According to PET-OMAD-S (machine-learned potential), orthorhombic ordered PdGe0.5Si0.5 [Pmc21, no. 26] has an elastic Debye temperature θD of 333.9 K.